Calculated properties

Electrons in ZnS (P3m1, trigonal) was studied in r2SCAN + SOC, where its Seebeck coefficient S at T = 600 K and doping concentration 1e+18 cm⁻³ equals -374 μV K⁻¹, its Seebeck coefficient S at T = 600 K and doping concentration 1e+19 cm⁻³ equals -186 μV K⁻¹ and its Seebeck coefficient S at T = 600 K and doping concentration 1e+20 cm⁻³ equals -62 μV K⁻¹.
Bi2Te2Se on In2Se3-oct was studied in r2SCAN+rVV10 with HSE06 band edges, where its barrier height for electrons going from In2Se3-oct to Bi2Te2Se equals 0.105 eV.
Within DFT-HSE06, Fe2CaTlBr8 (P1, triclinic) is found to have a maximum absolute site-projected moment within Fe spheres of 3.92 Bohr magnetons and a maximum absolute site-projected moment within Br spheres of 0.17 Bohr magnetons.
a-Si11Sb7Te55Se27 was studied in r2SCAN with HSE06's shift (remark: a learned potential made the glass; this method missed its lab check), where its index of refraction at 1550 nm equals 3.563.
a cadmium(0001)/rock salt-type strontium oxide (001) stack was studied in r2SCAN+rVV10, where its equilibrium interfacial distance d0 equals 2.98 angstrom.
Mg5Pt2Bi2 (Cmce) was studied in DFT-r2SCAN, where its electric field gradient Vzz at Pt equals -18.2 ×10²¹ V/m² and its asymmetry parameter of the electric field gradient at Pt equals 0.33.
Within r2SCAN with HSE06 band edges, vanadium at the Ta position in Aurivillius-phase Ta2Bi2SrO9 (Cmc21, orthorhombic) (in the growth limit that most favours this defect) (remark: further charges may be stable) is found to have a formation energy with the Fermi level at midgap of 0.91 eV.
Within GW (G0W0@HSE06), CdIn4Sb4Se (R3m) is found to have a calculated minimum direct energy gap of 0.35 eV.
Within r2SCAN + SOC, CoNi3Se2S2 (Cmm2, orthorhombic) is found to have a Co orbital magnetic moment (spin quantization axis along b) of 0.056 Bohr magnetons, an orbital magnetic moment of cobalt with spins along c of 0.044 Bohr magnetons and an orbital magnetic moment of sulfur with spins along c of 0.003 Bohr magnetons.
Within DFT-r2SCAN, AlAu2La (R-3m, rhombohedral) is found to have an Au quadrupolar coupling magnitude of 156 MHz and a frequency of the uppermost Au NQR line of 78.1 MHz.
Within DFT-r2SCAN, the 197Au Mössbauer spectrum of AuPdY2 (P21/m, monoclinic) is found to have a quadrupole splitting ΔEQ of Au of -1.93 mm/s, an electric field gradient Vzz at Au of -16.8 ×10²¹ V/m² and an asymmetry parameter of the electric field gradient at Au of 0.73.
Within DFT-r2SCAN, AcHg2NaF8 (P2/m, monoclinic) is found to have an electric field gradient Vzz at Hg of -12.0 ×10²¹ V/m² and an asymmetry parameter of the electric field gradient at Hg of 0.33.